DFT results

When a 2D sheet of ordered In0.5Ga0.5S in Cm, No. 8 (1-layer) is calculated with LDA, the calculated band gap is 1.82 eV.
When a 2D sheet of TiGeTe6 in C2/m, No. 12 (2L) is calculated with rVV10, the cleavage energy is 0.42 J/m2.